{"compound": "bulk diffusion of Bi in fcc Cu", "method": "GGA-PBEsol", "remark": "the same calculation in r2SCAN missed its lab check", "Bi–V pair migration energy (Cu sites) [eV]": 0.92}